{"formula": "Ta2MnFe", "sg": "P4/mmm", "case": "(110) surface, 8.6 Å film", "xc": "rVV10", "calculated electronic band gap [eV]": 0.00}